C9H16N3O2P in P2_1 was studied in r2SCAN+rVV10, where its bulk over shear modulus equals 2.14, its longitudinal sound speed equals 3.89 km/s, its transverse sound speed equals 2.09 km/s, its mean sound speed equals 2.33 km/s, its Debye temperature equals 344 K and its minimum lattice thermal conductivity equals 1.1 W/(m K).
C12H8Cl2O9Pb2S2 in P-1 was studied in DFT-r2SCAN, where its r2SCAN gap without the coupling equals 3.32 eV.